Calculated properties

| formula | system | theory | remark | vacuum-aligned VBM (upper-side vacuum) [eV] | CBM vs. vacuum (top surface) [eV] |
|---|---|---|---|---|---|
| ZnBr2/SnSe2 bilayer with CdI2-type ZnBr2 over SnSe2, antiparallel, in AbC BaC stacking | stacking written from the bottom layer up, anion sites capitalized, lattice mismatch fully accommodated by strain | LDA | not checked against measurements | -5.852 | -5.255 |